First-principles data

Calculations on GaAl2P3 (I-4m2) (+1.6% uniaxial strain along [001]) with PET-OMat-S (machine-learned potential) yield an E<sub>strained</sub> − E<sub>unstrained</sub> of 1.474 meV per atom and a uniaxial stress (+ tensile, − compressive) of 1.446 GPa.

Calculations on PdAg<sub>2</sub>Sn intermetallic (Fm-3m) with LAK yield a density of states N(E) averaged over approximately E<sub>F</sub> ± 0.2 eV of 0.346 states/eV per atom and a mean Fermi speed of 9.514 10⁵ m/s.

With PET-OMAD-S (machine-learned potential), we obtain for Ga<sub>2</sub>AlP<sub>2</sub>Sb (I-4m2) a formation energy per atom of -0.31 eV per atom.

Calculations on C15 ZrZn2 (Fd-3m) with PBE yield a density of states N(E) averaged over approximately E<sub>F</sub> ± 0.2 eV of 1.236 states/eV per atom.